orthorhombic Pb₃Sn₂Si₃ (space group Amm2, #38) by DFT-r2SCAN => density 6.270 g cm⁻³, mean distance to the closest neighbouring atom 2.681 Å, cell parameter a 4.377 Å, lattice parameter b 8.950 Å, c 12.76 Å, ⟨d⟩ from the Pb site to its 4 NNs 2.805 Å
trigonal InMg₆Ba₂ (space group P-3m1, #164) by PET-OMat-S (machine-learned potential) => lowest Γ-point phonon frequency excluding acoustic modes (imaginary reported as negative) 59.52 cm⁻¹